amorphous mixed oxide of indium, gallium and zinc in the atomic proportions 3:1:1, metal with a share of the trapped electrons at interstitial H (charge -1; with two electrons trapped on metals) / LAK on r²SCAN geometries (remark: such values missed their lab check, which had only other elements; a learned potential made the glass; most sites may ionize in a larger cell; some sites aren't minima in HSE06; most sites include a lasting rearrangement of the glass; most sites are probably less stable than at charge +1) / average magnitude of C_Q = e²qQ/h for ¹¹⁵In over 38 sites where the species is In: 281 MHz / lower end of the range of ¹¹⁵In C_Q magnitudes at 38 indium sites: 121 MHz / maximum magnitude of the ¹¹⁵In quadrupolar coupling constant C_Q over 38 In sites: 463 MHz / standard deviation (1σ) of the magnitude of the ¹¹⁵In quadrupolar coupling constant C_Q over 38 In sites: 98 MHz / mean abs(C_Q) of ¹¹⁵In bonded to 3 O (13 sites): 324 MHz / mean abs(C_Q) of ¹¹⁵In bonded to 4 O (16 sites): 296 MHz
amorphous mixed oxide of indium, gallium and zinc in the atomic proportions 1:4:1, metal with a share of the trapped electrons at an O vacancy holding one H (charge -1; with two electrons trapped on metals) / HSE06 on r²SCAN geometries (remark: such values missed their lab check, which had only other elements; a learned potential made the glass; some sites may ionize in a larger cell; some sites include a lasting rearrangement of the glass; most sites are probably less stable than at charge +1) / average magnitude of C_Q = e²qQ/h for ¹¹⁵In over 11 sites where the species is In: 277 MHz / lower end of the range of ¹¹⁵In C_Q magnitudes at 11 indium sites: 97 MHz / maximum magnitude of the ¹¹⁵In quadrupolar coupling constant C_Q over 11 In sites: 536 MHz / standard deviation (1σ) of the magnitude of the ¹¹⁵In quadrupolar coupling constant C_Q over 11 In sites: 126 MHz / mean abs(C_Q) of ¹¹⁵In bonded to 4 O (5 sites): 302 MHz / mean abs(C_Q) of ¹¹⁵In bonded to 5 O (3 sites): 219 MHz
amorphous mixed oxide of indium, gallium and zinc in the atomic proportions 5:1:6, metal with a share of the trapped electrons at an O vacancy holding one H (charge -1; with two electrons trapped on metals) / HSE06 on r²SCAN geometries (remark: such values missed their lab check, which had only other elements; a learned potential made the glass; most sites may ionize in a larger cell; some sites aren't minima in HSE06; some sites include a lasting rearrangement of the glass; most sites are probably less stable than at charge +1) / average magnitude of C_Q = e²qQ/h for ¹¹⁵In over 29 sites where the species is In: 279 MHz / lower end of the range of ¹¹⁵In C_Q magnitudes at 29 indium sites: 94 MHz / maximum magnitude of the ¹¹⁵In quadrupolar coupling constant C_Q over 29 In sites: 594 MHz / standard deviation (1σ) of the magnitude of the ¹¹⁵In quadrupolar coupling constant C_Q over 29 In sites: 100 MHz / mean abs(C_Q) of ¹¹⁵In bonded to 3 O (10 sites): 344 MHz / site-averaged ¹¹⁵In quadrupolar coupling magnitude abs(C_Q) over 5 sites bonded to 3 O and 1 H: 283 MHz
amorphous mixed oxide of indium, gallium and zinc in the atomic proportions 1:3:6, metal with a share of the trapped electrons at an O vacancy holding one H (charge -1; with two electrons trapped on metals) / r²SCAN (remark: such values missed their lab check, which had only other elements; a learned potential made the glass; most sites may ionize in a larger cell; some sites aren't minima in HSE06; some sites include a lasting rearrangement of the glass; most sites are probably less stable than at charge +1) / average magnitude of C_Q = e²qQ/h for ¹¹⁵In over 8 sites where the species is In: 273 MHz / lower end of the range of ¹¹⁵In C_Q magnitudes at 8 indium sites: 159 MHz / maximum magnitude of the ¹¹⁵In quadrupolar coupling constant C_Q over 8 In sites: 366 MHz / standard deviation (1σ) of the magnitude of the ¹¹⁵In quadrupolar coupling constant C_Q over 8 In sites: 74 MHz
amorphous In-Zn-O with In:Zn = 1:2, metal atom (of those within 4 Å) whose 1s level changes most at an O vacancy (charge +2) / HSE06 on r²SCAN geometries (remark: such values missed their lab check, which had only other elements; a learned potential made the glass; some sites aren't minima in HSE06; some sites include a lasting rearrangement of the glass) / average magnitude of C_Q = e²qQ/h for ¹¹⁵In over 9 sites where the species is In: 260 MHz / lower end of the range of ¹¹⁵In C_Q magnitudes at 9 indium sites: 156 MHz / maximum magnitude of the ¹¹⁵In quadrupolar coupling constant C_Q over 9 In sites: 372 MHz / standard deviation (1σ) of the magnitude of the ¹¹⁵In quadrupolar coupling constant C_Q over 9 In sites: 71 MHz
amorphous In-Ga-O with In:Ga = 1:2, metal with a share of the trapped electrons at interstitial H (charge -1; with two electrons trapped on metals) / HSE06 on r²SCAN geometries (remark: such values missed their lab check, which had only other elements; a learned potential made the glass; some sites may ionize in a larger cell; some sites aren't minima in HSE06; most sites include a lasting rearrangement of the glass; most sites are probably less stable than at charge +1) / average magnitude of C_Q = e²qQ/h for ¹¹⁵In over 40 sites where the species is In: 316 MHz / lower end of the range of ¹¹⁵In C_Q magnitudes at 40 indium sites: 116 MHz / maximum magnitude of the ¹¹⁵In quadrupolar coupling constant C_Q over 40 In sites: 502 MHz / standard deviation (1σ) of the magnitude of the ¹¹⁵In quadrupolar coupling constant C_Q over 40 In sites: 92 MHz / mean abs(C_Q) of ¹¹⁵In bonded to 3 O (6 sites): 374 MHz / mean abs(C_Q) of ¹¹⁵In bonded to 4 O (22 sites): 323 MHz
amorphous mixed oxide of indium, gallium and zinc in the atomic proportions 10:1:1, nearest metal to an H on metal at interstitial H (charge -1) / HSE06 on r²SCAN geometries (remark: such values missed their lab check, which had only other elements; a learned potential made the glass; some sites aren't minima in HSE06; some sites include a lasting rearrangement of the glass; most sites probably have a lower form) / average magnitude of C_Q = e²qQ/h for ¹¹⁵In over 24 sites where the species is In: 271 MHz / lower end of the range of ¹¹⁵In C_Q magnitudes at 24 indium sites: 151 MHz / maximum magnitude of the ¹¹⁵In quadrupolar coupling constant C_Q over 24 In sites: 403 MHz / standard deviation (1σ) of the magnitude of the ¹¹⁵In quadrupolar coupling constant C_Q over 24 In sites: 63 MHz / site-averaged ¹¹⁵In quadrupolar coupling magnitude abs(C_Q) over 10 sites bonded to 4 O and 1 H: 298 MHz / site-averaged ¹¹⁵In quadrupolar coupling magnitude abs(C_Q) over 14 sites bonded to 5 O and 1 H: 252 MHz
amorphous In-Ga-Zn oxide (In:Ga:Zn = 2:1:2), metal atom (of those within 4 Å) whose 1s level changes most at an O vacancy (charge +2) / LAK on r²SCAN geometries (remark: such values missed their lab check, which had only other elements; a learned potential made the glass; some sites include a lasting rearrangement of the glass) / average magnitude of C_Q = e²qQ/h for ¹¹⁵In over 15 sites where the species is In: 313 MHz / lower end of the range of ¹¹⁵In C_Q magnitudes at 15 indium sites: 133 MHz / maximum magnitude of the ¹¹⁵In quadrupolar coupling constant C_Q over 15 In sites: 623 MHz / standard deviation (1σ) of the magnitude of the ¹¹⁵In quadrupolar coupling constant C_Q over 15 In sites: 115 MHz / mean abs(C_Q) of ¹¹⁵In bonded to 4 O (6 sites): 379 MHz / mean abs(C_Q) of ¹¹⁵In bonded to 5 O (6 sites): 291 MHz